Simulation summary

monoclinic RbNaSb₂S₄ (P2/c) | r²SCAN+rVV10 | theoretical band gap 1.6 eV